DFT results

Hf2GeN4 [I-42d, #122] by DD-RSH-CAM -> calculated bandgap energy 3.14 eV
ZrMo2SiC4 [P3m1, #156], biaxially strained by -1% in the (10-10) plane by r²SCAN -> cell volume per atom 12.8 Å^3/atom
V2NiCu [P4/mmm, #123] by HSE06 -> cell volume per atom 11.9 Å^3/atom
NiIn2 [Fm-3m, #225] by MS2 (remark: doubtful) -> electronic DOS in a window of about ±0.4 eV centered on the Fermi energy 0.413 states/eV per atom
Cu3In2AlO6 [C2/m, #12] by PET-OMat-S (machine-learned potential) -> cell volume per atom 12.8 Å^3/atom
ZnAl2SnAs4 [I-42m] by SCAN (remark: doubtful: it includes the strain energy of another functional's geometry) -> formation energy -0.40 eV/atom
CaMg2Se3 [Immm] by PET-OMAD-S (machine-learned potential) (remark: without LO-TO splitting) -> highest-frequency Γ mode without LO–TO splitting 248 cm-1
Sn2Pb3Si3 [Cmm2, #35] by HSE06 -> cell volume per atom 30.7 Å^3/atom
Na2MgSnSe4 [I-4, #82] by MACE-MPA-0 (machine-learned potential) (remark: doubtful: it relaxed to a cell whose proportions differ from the given one's by over 8%) -> formation energy -0.91 eV/atom
YZnGa5 [P4/mmm] by PBEsol (remark: without LO-TO splitting) -> highest-frequency Γ mode without LO–TO splitting 222 cm-1
Y2SiTe [P4/mmm, #123] by HSEsol -> electronic DOS in a window of about ±0.2 eV centered on the Fermi energy 0.188 states/eV per atom, average Fermi velocity 6.170 10⁵ m/s, Voigt–Reuss–Hill shear modulus 40.26 GPa, aggregate Young's modulus Y (VRH) 102.0 GPa, elastic tensor component C11 115.7 GPa, elastic tensor component C12 79.52 GPa
ScCuSi [P63/mmc, #194], biaxially strained by +1.6% in the (0001) plane by HSE06 -> electronic DOS in a window of about ±0.2 eV centered on the Fermi energy 0.265 states/eV per atom, strain energy Es 6.209 meV atom⁻¹, average in-plane normal stress (+ tensile, − compressive) 3.891 GPa
Mg2Ga2O5 [R3m, #160] by r²SCAN -> formation energy -2.39 eV/atom
Pd4Al3 [Immm, #71] by HSE06 -> cell volume per atom 14.7 Å^3/atom
Ta2NbN3 [P-62c, #190] by r²SCAN+SOC -> electronic DOS in a window of about ±0.4 eV centered on the Fermi energy 0.117 states/eV per atom
BaMg2Cu2 [I4/mmm, #139] by PET-OMat-S (machine-learned potential) -> lowest optical phonon frequency at Γ (imaginary shown as negative) 90.76 cm-1
cerium oxyselenide [P-3m1, #164] by LDA+U -> maximum local spin moment 0.906 μ_B
Mg2HgZn3S6 [P3m1, #156] by PBEsol -> elastic tensor component C13 45.13 GPa, elastic tensor component C33 121.0 GPa, elastic tensor component C44 19.14 GPa, Poisson's ratio (Voigt–Reuss–Hill average) 0.344, longitudinal wave speed cL in a polycrystal 4.850 km s⁻¹, aggregate shear-wave velocity VS 2.366 km s⁻¹
PtCoO2 [R-3m] by PBEsol -> cell volume per atom 10.1 Å^3/atom
VWGe2Si2 [C2/m, #12] by HISS -> electronic DOS in a window of about ±0.2 eV centered on the Fermi energy 0.256 states/eV per atom
BiSb3Se2Te4 [Pm, #6] by rVV10 -> Voigt–Reuss–Hill shear modulus 20.04 GPa, aggregate Young's modulus Y (VRH) 50.36 GPa, maximum phonon frequency at Γ (simulation cell) 162.6 cm-1, Sb2SeTe2–Bi2SeTe2 mixing energy (R-3m endmembers as reference) 1.203 meV atom⁻¹, Poisson's ratio (Voigt–Reuss–Hill average) 0.257
Mo2Pb3Sb [Fmm2, #42], in the unit cell of Mo2Sn3Sb by HISS -> electronic DOS in a window of about ±0.2 eV centered on the Fermi energy 0.303 states/eV per atom
CaAlF6 [Fm-3m, #225] by r²SCAN (remark: without LO-TO splitting) -> highest-frequency Γ mode without LO–TO splitting 600 cm-1
SbGaS3 [R3c, #161] by HSE06 -> cell volume per atom 22.7 Å^3/atom